Calculated properties

At the DFT-PBEsol level, K2MgGeS4 (space group I-42m) shows a static relative permittivity of 8.1.